First-principles data

[r2SCAN+U and HSE06] BaFe2P2O8 (space group P1) (remark: signs depend on the cell's orientation): d11 = 1.4 pC/N, d12 = -0.8 pC/N, d13 = -0.6 pC/N, d14 = 2.2 pC/N, d15 = 1.3 pC/N, d16 = -1.9 pC/N
[r2SCAN+rVV10] ZnN6 (space group P21/c): mean vibrational wavenumber of the Zn sublattice = 169 cm⁻¹, mean vibrational wavenumber of the N sublattice = 653 cm⁻¹
[r2SCAN] Mo3Se4 (space group R-3): first-neighbor distance r(Mo–Se) = 2.54 Å
[HSE06 + spin-orbit coupling] GaZn2AgSe4 (space group Pm), positive charge carriers (holes): Seebeck coefficient at 900 K and a carrier concentration of 1e+18 cm⁻³ = -73 uV/K, Seebeck coefficient at 900 K and a carrier concentration of 1e+19 cm⁻³ = 386 uV/K, Seebeck coefficient at 900 K and a carrier concentration of 1e+20 cm⁻³ = 242 uV/K, Seebeck coefficient at 900 K and a carrier concentration of 1e+21 cm⁻³ = 93 uV/K
[HSE06 + spin-orbit coupling] LaCaNS (space group R3m), negative charge carriers (e⁻): peak thermoelectric power factor per relaxation time at 300 K = 14 ×10¹⁰ W/(m K² s), peak thermoelectric power factor per relaxation time at 600 K = 39 ×10¹⁰ W/(m K² s), peak thermoelectric power factor per relaxation time at 900 K = 67 ×10¹⁰ W/(m K² s)
[HSE06 + spin-orbit coupling] ZnCu2GeTe3S (space group Cm): undoped σ/τ along the least conducting axis at 300 K = 0.00022 ×10¹⁸ per Ω m s, undoped σ/τ along the least conducting axis at 600 K = 0.034 ×10¹⁸ per Ω m s, undoped σ/τ along the least conducting axis at 900 K = 0.27 ×10¹⁸ per Ω m s
[r2SCAN and r2SCAN+rVV10] BiAlCdTe (space group R3m): maximum polar-mode LO frequency ω_LO = 312 cm⁻¹
[HSE06] rippite (NbKSi2O7): electronic dielectric constant = 2.89, RI = 1.70, double refraction = 0.014, below-gap reflectance = 0.067, electronic polarizability = 14.4 Å³ per formula unit
[r2SCAN and r2SCAN+rVV10] ZnGa2TeSe3 (space group P1): index of refraction (polarization at polar angle 77° from z, azimuth −36° from x) = 2.702, index of refraction (polarization at polar angle 58° from z, azimuth 62° from x) = 2.709, index of refraction (polarization at polar angle 35° from z, azimuth −145° from x) = 2.762
[r2SCAN] Tb3CuSnS7 (space group P63), at 600 K: lattice thermal conductivity along the a axis = 0.61 W m⁻¹ K⁻¹, lattice thermal conductivity along [010] = 0.61 W m⁻¹ K⁻¹, κ_ph ∥ c = 0.73 W m⁻¹ K⁻¹
[r2SCAN] CrB-type TaB, XPS B 1s signal, reference: ZrB2, in space group 191: Fermi-level-referenced binding energy (BE) = 188.10 eV, core-electron binding energy shift (ΔCEBE) = 0.20 eV, initial-state core-level shift = 0.32 eV, screening contribution to the core-level shift = -0.11 eV
[r2SCAN] Tl3Nd (space group Pm-3m): T_c (μ* = 0.10, no 4f moments) = 1.6 K, T_c (μ* = 0.16, no 4f moments) = 0.63 K
[r2SCAN] TiZrO4 (space group P1): powder d_eff = 2.81 pm/V, maximum second-order NLO coefficient d for co-polarized fundamental and SH waves = 5.72 pm/V, Miller coefficient = 0.029 pm/V
[r2SCAN+U+rVV10 and r2SCAN+U and r2SCAN] CdI2-type NiO2: Raman shift of the strongest line = 546 cm⁻¹, Raman peak area percent (strongest line) = 51, scattering efficiency of the strongest Raman-active phonon = 4500 ×10⁻⁹ per cm per sr, sum of the scattering efficiencies of all Raman lines = 8900 ×10⁻⁹ per cm per sr, average electronic dielectric constant = 9.81
[r2SCAN] NdP5 (space group P21/m), at a temperature of 600 K: percentage ratio of third-order to harmonic forces under classical thermal sampling = 23, four-phonon share of heat-carrying phonon scattering in per cent = 7, Wigner coherence term as a percentage of total κ_L = 5
[r2SCAN] Zr2CuSb3 (space group P-4m2): rms Fermi velocity √⟨v_F²⟩ = 0.53 ×10⁶ m/s, logarithmic average phonon frequency ω_log = 13 meV, α²F(ω)/ω-weighted RMS phonon energy = 15 meV, λ⟨ω²⟩ = 87 meV², λ-weighted median phonon energy = 12 meV, phonon cutoff energy = 25 meV
[r2SCAN] BaZnSi3O8 (space group P-1), at 300 K: lattice thermal conductivity = 1.6 W m⁻¹ K⁻¹, isotope-pure lattice thermal conductivity (LTC) = 1.6 W m⁻¹ K⁻¹, κ_lat (grain size 100 nm) = 1.4 W m⁻¹ K⁻¹, thermal diffusivity α (lattice only) = 0.86 mm²/s, C_V per unit volume = 1.90 MJ/(m³ K), heat-capacity-weighted anharmonic phonon linewidth as a percentage of frequency = 3.8
[HSE06 + spin-orbit coupling] Ba2ZnAsN (space group P21/m), holes: peak thermoelectric power factor per relaxation time at 300 K = 13 ×10¹⁰ W/(m K² s), peak thermoelectric power factor per relaxation time at 600 K = 23 ×10¹⁰ W/(m K² s), peak thermoelectric power factor per relaxation time at 900 K = 31 ×10¹⁰ W/(m K² s)
[HSE06 + spin-orbit coupling] Sn3Sr2O8 (space group C2/m), negative charge carriers (e⁻): Seebeck coefficient at 600 K and a carrier concentration of 1e+18 cm⁻³ = -455 uV/K, Seebeck coefficient at 600 K and a carrier concentration of 1e+19 cm⁻³ = -261 uV/K, Seebeck coefficient at 600 K and a carrier concentration of 1e+20 cm⁻³ = -98 uV/K
[r2SCAN] Sc2Ca2Si2O (space group I4/mmm) (remark: without LO-TO splitting): highest-frequency Γ mode without LO–TO splitting = 446 cm⁻¹
[r2SCAN] Ta6Mg3O11 (space group P-3m1), at a temperature of 600 K: frequency at 50% cumulative lattice thermal conductivity = 57 cm⁻¹, frequency at 90% cumulative lattice thermal conductivity = 138 cm⁻¹
[r2SCAN+rVV10] C6H4HgN4S2 (space group C2/c): N a-axis RMS displacement at 298 K = 0.189 Å, root-mean-square displacement of nitrogen atoms along b at 298 K = 0.163 Å, square root of the c-axis mean-square displacement (MSD) of N at 298 K = 0.169 Å, H a-axis RMS displacement at 298 K = 0.297 Å, root-mean-square displacement of hydrogen atoms along b at 298 K = 0.219 Å, square root of the c-axis mean-square displacement (MSD) of H at 298 K = 0.231 Å
[r2SCAN] CuBiSrS3 (space group Pnma): total (electronic + ionic) dielectric constant = 39.2
[r2SCAN + spin-orbit coupling] SrBa2SeO6 (space group Fm-3m), negative charge carriers (e⁻): peak thermoelectric power factor per relaxation time at 300 K = 8.7 ×10¹⁰ W/(m K² s), peak thermoelectric power factor per relaxation time at 600 K = 26 ×10¹⁰ W/(m K² s), peak thermoelectric power factor per relaxation time at 900 K = 43 ×10¹⁰ W/(m K² s)